Simulation summary

W_Mg-doped MgZnO2 (Pmc2_1, 3.12% of Mg sites, 6.6×10^20 cm^-3), ordered alloy, periodic array of neutral dopants, at the undoped r2SCAN lattice, site symmetry m, no spin-orbit coupling / r²SCAN (remark: not checked against measurements; another form is close in energy, and other methods may prefer it) / dopant-induced energy shift of the lowest level arising from conduction-band-edge splitting in the majority-spin channel -0.563 eV / spectral weight of the lowest level arising from conduction-band-edge splitting in the majority-spin channel 29 % / doping-induced shift of the second-lowest majority-spin CBM sublevel -0.518 eV / w2 of the split conduction band minimum (majority spin) 17 % / change on doping of the energy of the third-lowest level split off the conduction band edge, majority-spin channel 0.317 eV / share of spectral weight in the third-lowest sublevel of the split CBM, majority spin 53 %
initially bare (100) surface of VN after replacing 3.0 N per nm² with 3 Cl each, 0.67 nm² cell / r2SCAN+rVV10 (remark: a rebuilt layer, which a real surface needn't reach; its electronic state is in doubt) / avg. Bader partial charge, added Cl on 2 V -0.62 e / mean Cl-V bond length for added Cl bonded to 2 V 2.396 Å
SiHBr3(ads) → SiBr3(ads) + H(ads) on C54-TiSi2(131) (Si/Ti termination, a < b < c) / RPBE//rev-vdW-DF2 (remark: not checked against measurements) / reaction energy E_rxn, non-interacting separate adsorbates -1.18 eV
(101)-oriented alpha-cristobalite SiO2 with a silanol number of 4.9 OH/nm2 (all single silanols), reaction O-Ta(NMe2)3(OH)* + H2O → O-Ta(NMe2)2(OH)2* + HNMe2 (co-reactant's ligand exchange; following O-H* + Ta(NMe2)5 → O-Ta(NMe2)4* + HNMe2 and then O-Ta(NMe2)4* + H2O → O-Ta(NMe2)3(OH)* + HNMe2; the grafted Ta is bonded to one O of the surface), 1.63 nm² cell / HSE06-D3(BJ)//r2SCAN+rVV10 / post-reaction slab LUMO (vs. vacuum, any volatile product removed) -1.70 eV
bare (111)-oriented Ir, band of the antisymmetric deformation of CH3 bonded to C (mixed with the bend of CH bonded to two C and Ru; 2 modes per cell) at the reacting site after the step Ru(EtCp)2 → C14H17Ru* + H* (Ru(EtCp)2 dissociates at a C-H bond of an ethyl's CH3), 1.0 nm² cell / GGA-PBEsol (remark: such values missed their lab check in r2SCAN+rVV10; the product may have lower forms) / ω_harm (intensity-weighted mean) 1415 cm-1
glassy In2O3, In atom (bonded to 5 O; 3.80 Å from the defect) at an O vacancy holding one H (charge +1; as H on metal; the missing O was bonded to 4 In; nearest metals In at 2.3 Å, In at 2.4 Å, In at 2.5 Å, In at 2.5 Å and In at 3.0 Å) / r²SCAN (remark: not checked against measurements; a learned potential made the glass; without the cell's charged background, about 0.2 eV higher per unit of positive charge; with the core hole its sign may differ) / initial-state chemical shift of the In 1s binding energy from its mean in the defect-free film -0.25 eV / initial-state chemical shift of the In 1s XPS binding energy from the same atom's defect-free value 0.19 eV
H_Pd defect 3.9 Å below the Pd(100) surface, H sits at the side of the vacancy, whose formation is included / r2SCAN+rVV10 on rescaled rev-vdW-DF2 geometries (remark: the same calculation in rev-vdW-DF2 missed its lab check on pure metals) / substitution energy of H for Pd, H from gaseous ½ H2, Pd returned to solid Pd 0.88 eV
the aqueous cleavage of the Si-O bond of Si(OH)2F-OSi(OH)3 (a cluster model of SiO2) by HF2⁻, 6 further explicit waters, etchant at 1 mol/L, associative path / r2SCAN-D4/SMD//B3LYP-D4 (remark: this method missed its lab check) / Gibbs energy change ΔG for forming the prereaction complex from the separated reactants at 25 °C -22.6 kJ mol⁻¹ / relative Gibbs energy of TS1 (Si-F bond forming and H transfer, 25 °C, separated reactants taken as zero) 20.5 kJ mol⁻¹ / G_rel of the intermediate (adduct, 25 °C, separated reactants as reference) -6.5 kJ mol⁻¹ / Gibbs energy of the Si–O cleavage/H-transfer transition state TS2 at 25 °C relative to the reactants at infinite separation 19.1 kJ mol⁻¹ / ΔGPC relative to isolated reactants (T = 25 °C) -20.7 kJ mol⁻¹
amorphous Ga-Zn-O with Ga:Zn = 2:1, O atom (bonded to 3 Ga and 1 Zn; to 2 Ga and 1 Zn without the defect; 3.73 Å from the defect) at interstitial H (charge -1; as a hydroxyl; nearest metals Ga at 2.4 Å, Zn at 2.5 Å, Zn at 2.6 Å, Zn at 2.6 Å and Ga at 2.7 Å) / r²SCAN (remark: not checked against measurements; a learned potential made the glass; metals trap two of the electrons; includes a lasting rearrangement of the glass; without the cell's charged background, about 0.2 eV higher per unit of positive charge; with the core hole its sign may differ) / initial-state chemical shift of the O 1s binding energy from its mean in the defect-free film 0.63 eV / initial-state chemical shift of the O 1s XPS binding energy from the same atom's defect-free value 0.75 eV
Pca2₁ ZrO2 with Y on 6.25% and W on 3.12% of the cation sites, stress-free, one quasi-random Zr29Y2WO64 cell, single domain, axis 1 the long one and 3 along the polarization as counted from fluorite / r2SCAN+rVV10 (remark: not checked against measurements) / piezoelectric charge constant d33 -2.9 pm/V / piezoelectric charge constant d31 -3.3 pm/V / piezoelectric charge constant d32 -3.1 pm/V / piezoelectric charge constant d15 -3.1 pm/V / piezoelectric charge constant d24 8.7 pm/V / effective piezoelectric coefficient d33,f of a clamped film along c -4.85 pm/V
amorphous In-Ga-O with In:Ga = 1:2, O atom (bonded to 2 In and 2 Ga; 3.02 Å from the defect) at an O vacancy (charge +2; the missing O was bonded to 1 In and 2 Ga; nearest metals Ga at 1.8 Å, In at 2.1 Å, Ga at 2.6 Å, Ga at 3.2 Å and In at 3.3 Å) / r²SCAN (remark: such values missed their lab check; a learned potential made the glass; includes a lasting rearrangement of the glass; the sign means little, as η is near 1) / C_Q(¹⁷O) -1.57 MHz / asymmetry parameter η of the electric field gradient tensor 0.99
P substituting for Al at the coincidence interface of RuAl(110) with Ti(0001), one solute atom per 1.26 nm², matched at 10:18 surface cells, rotated by 5.3°, Ti strained by -2.2% and -4.2% / r²SCAN (remark: this method missed its lab check; an idealized interface, with no sites tried inside the Ti; the conductor would break within itself first) / Rice-Wang embrittlement energy per solute atom, signed negative for embrittlers and positive for cohesion enhancers, solute ending up on the Ti fracture surface 1.31 eV / change in the Griffith work of interfacial separation due to the solute (solute on the Ti fracture surface) 0.17 J m⁻²
H-saturated Si(100)-2×1 (two H per dimer, one on each Si), reaction Si-H* + LaCp3 → Si-La(C5H5)2* + CpH (ligand exchange on a hydrogen-ended surface), 1.18 nm² cell / transition-state theory on HSE06-D3(BJ)//r2SCAN+rVV10 with a ωB97M-V cluster correction (remark: not checked against measurements; the products lie above the transition state) / decadic logarithm of the unimolecular rate constant (s⁻¹) for reaction of the adsorbed complex at 100 °C -9.3 / decadic logarithm of the unimolecular rate constant (s⁻¹) for reaction of the adsorbed complex at 200 °C -5.1 / decadic logarithm of the unimolecular rate constant (s⁻¹) for reaction of the adsorbed complex at 300 °C -2.3 / decadic logarithm of the unimolecular rate constant (s⁻¹) for reaction of the adsorbed complex at 400 °C -0.3
monolayer MoS2, with one top S in 16 missing, reaction AlMe3 → AlMe2* + Me* (dissociative adsorption), 1.40 nm² cell / HSE06-D3(BJ)//r2SCAN+rVV10 (remark: not checked against measurements) / E_ads before reaction (negative = bound) -0.89 eV / reaction energy ΔE, separated reactants → product, at the most favorable site found -0.22 eV
rutile GeO2, vacancy–Si defect pair (V_O–Si_Ge), charge +1, spin 1/2, about C2v symmetry, nucleus: O with 3 Ge at 1.88 to 1.90 Å, 1.9 Å from the atom with the most spin, mean of 4 alike / HSE (remark: this charge is never the stable one) / smallest-magnitude principal value of the ¹⁷O hyperfine tensor -42.5 MHz / ¹⁷O HFC principal value Aii (second largest in magnitude) -42.8 MHz / ¹⁷O principal hyperfine coupling constant (largest in magnitude) -58.3 MHz / A_iso^core(¹⁷O) 3.33 MHz
reaction Mo((CH3)3CN)2(N(CH3)2)2* → Mo((CH3)3CN)2(CH3NCH2)(N(CH3)2)* + H* on Si-terminated tetragonal MoSi2(112) precovered with 1.8 (CH3)3CN per nm², 1.65 nm² cell / harmonic transition-state theory on RPBE//rev-vdW-DF2 (remark: the barrier may be far too high, as the path may not begin at the reactant's lowest pose; the surface itself rearranges; only an estimate, as no saddle converged; may be too fast, as any rise to the separated fragments isn't counted) / log10 γ (reaction probability per gas-phase collision with the surface, no blocking by the layer, 300 °C) -43.1